Computed values

compound  space group  system  functional  remark  formation energy [eV]
orthorhombic carborundum  Amm2, #38  neutral H interstitial, under +3% of biaxial strain in the (001) plane (on the ordered crystal's own axes), 32-atom cell, Si-rich  PET-OMAD-S (machine-learned potential)  -  0.73
hexagonal boron nitride  P-6m2, #187  neutral native B interstitial, under -3% of biaxial strain in the (0001) plane, 36-atom cell, B-rich  rev-vdW-DF2  -  6.01
monoclinic Hf2Sn2S7Te  Cm, #8  neutral missing S atom (site 3 of 5), 24-atom cell, from the pure elements  rSCAN  doubtful: it includes the strain energy of another functional's geometry  1.87
gallium(III) antimonide  -  neutral missing Sb atom, 32-atom cell, Ga-rich  DFT-PBE  doubtful  2.26
cubic MoNiSi  F-43m, #216  neutral missing Ni atom, 24-atom cell, from the pure elements  MACE-MPA-0 (machine-learned potential)  -  -0.35
AlB2-type titanium diboride  P6/mmm, #191  neutral missing Ti atom, 24-atom cell, B-rich  DFT-PBE  doubtful: it includes the strain energy of another functional's geometry  2.35
Ta2NbIr  Fm-3m  neutral Ir vacancy, 32-atom cell, from the pure elements  PET-MAD-S 1.6 (machine-learned potential)  -  4.65
orthorhombic GaAlNP  Pmm2, #25  neutral missing P atom, 32-atom cell, from the pure elements  PET-MAD-S 1.6 (machine-learned potential)  -  1.35
monoclinic In4AlAs5  Cm, #8  neutral missing As atom (site 1 of 5), 30-atom cell, from the pure elements  PBE+D3  doubtful: it includes the strain energy of another functional's geometry  2.32
rhombohedral ScGaN2  R-3m, #166  neutral missing N atom, 28-atom cell, from the pure elements  MACE-MPA-0 (machine-learned potential)  -  2.99
hexagonal MoSSe  P-6m2, #187  neutral missing S atom, 24-atom cell, from the pure elements  PBE+D3(BJ)  -  3.52
BiSb3S3Te3  -  neutral S-on-Te antisite (site 1 of 3) in a sheet, 20-atom cell, from the pure elements  DFT-PBEsol  -  -0.18
Ge2InSbTe5  P3m1  neutral Sb vacancy, 36-atom cell, from the pure elements  rVV10  -  0.54
monoclinic SnGe2Sb2Te6  Cm, #8  neutral missing Te atom (site 6 of 6), 33-atom cell, from the pure elements  DFT (LDA)  doubtful: it includes the strain energy of another functional's geometry  1.89
hexagonal TaPbS2  P6_3/mmc, #194  neutral missing S atom, 32-atom cell, from the pure elements  DFT-r2SCAN  doubtful: it includes the strain energy of another functional's geometry  3.26
rhombohedral Al2PSb  R3m, #160  neutral P on the Al site (next to 1 P and 3 Sb), 28-atom cell, from the pure elements  RPBE  doubtful: it includes the strain energy of another functional's geometry  1.86
orthorhombic ZrTaC2  Pmm2, #25  neutral Ta on the Zr site (site 1 of 3), 24-atom cell, from the pure elements  DFT-PBEsol  -  0.59
triclinic In6AlP2As5  P1, #1  neutral missing In atom (site 6 of 6), 28-atom cell, from the pure elements  DFT-PBEsol  -  3.30
Ge4SSe2Te  R3m  neutral Te interstitial, 32-atom cell, from the pure elements  optB88-vdW  doubtful: it includes the strain energy of another functional's geometry  2.03
tetragonal La2NiZnSb4  P-4m2, #115  neutral missing Zn atom, 32-atom cell, from the pure elements  DFT-r2SCAN  doubtful: it includes the strain energy of another functional's geometry  0.03
indium(III) antimonide  -  neutral missing Sb atom, 32-atom cell, In-rich  optB88-vdW  doubtful: it includes the strain energy of another functional's geometry  1.89
monoclinic TaNbN2  Cm, #8  neutral missing Ta atom (3-fold site), 24-atom cell, from the pure elements  DFT-r2SCAN  doubtful: it includes the strain energy of another functional's geometry  4.79
cubic nickel diarsenide  -  neutral missing Ni atom, 24-atom cell, As-rich  DFT-PBEsol  doubtful: it includes the strain energy of another functional's geometry  2.11
CdZnO2  Pmm2  neutral Zn vacancy, under +1% of biaxial strain in the (100) plane (on the ordered crystal's own axes), 32-atom cell, from the pure elements  DFT-PBE  -  5.28
cubic lanthanum hexaboride  Pm-3m, #221  neutral native La interstitial, 28-atom cell, B-rich  DFT (LDA)  doubtful: it includes the strain energy of another functional's geometry  13.65
monoclinic Si5C4Ge  Cm, #8  neutral Ge on the C site (site 3 of 4), 30-atom cell, from the pure elements  rev-vdW-DF2  doubtful: it includes the strain energy of another functional's geometry  3.37
theta-CuGa2  P4/mmm, #123  neutral native Ga interstitial, 24-atom cell, Ga-rich  DFT-r2SCAN  doubtful: it includes the strain energy of another functional's geometry  1.75
AlB2-type tantalum diboride  -  neutral O interstitial, 24-atom cell, Ta-rich  MACE-MPA-0 (machine-learned potential)  -  2.56
monoclinic GaAlB4N6  Cm, #8  neutral missing N atom (site 4 of 6), 36-atom cell, from the pure elements  DFT-PBE  -  4.35
trigonal MgZnO2  P3m1, #156  neutral missing O atom (site 5 of 6), 36-atom cell, from the pure elements  DFT-PBEsol  -  5.43
γ-GaSe  R3m  neutral Ga vacancy (site 1 of 2), under +2% of biaxial strain in the (0001) plane, 28-atom cell, Se-rich  r²SCAN+rVV10  doubtful: it includes the strain energy of another functional's geometry  1.52
trigonal GaBN2  P3m1, #156  neutral B on the Ga site, 36-atom cell, from the pure elements  WC  doubtful: it includes the strain energy of another functional's geometry  -2.46